First-principles data

crystal	method	remark	transition-state Br–Si bond length for the bond being broken [angstrom]	magnitude of the TS imaginary frequency with the slab atoms held fixed [cm⁻¹]	transition-state net Bader charge of the adsorbate [e]	ZPVE correction to the forward barrier height [eV]
the reaction SiBrI* → SiI* + Br* on Si-terminated NbSi2(10-12)	rev-vdW-DF2	-	2.55	28	-0.39	-0.01
splitting of adsorbed SiH2Br2 into adsorbed SiH2Br and one bromine adatom on the silicon-terminated (10-11) plane of hexagonal MoSi2	rev-vdW-DF2	the saddle is mainly another motion than the bond's breaking; further bonds break past the saddle	2.24	20	-0.05	-0.02